Calculations on the dissociation step CN(a) → C(a) + N(a) on Mo(110) with a pre-existing adlayer of 10.7 O atoms per nm² (slab cell with a surface area of 1.12 nm²) with RPBE//rev-vdW-DF2 (remark: the layer rearranges into a higher form than its reference, and a lower one may exist; the layer has a lower arrangement that the search missed; the barrier may be far too high, as the path may not begin at the reactant's lowest pose; the surface itself rearranges) yield a reverse activation barrier from the separately adsorbed products of 2.40 eV.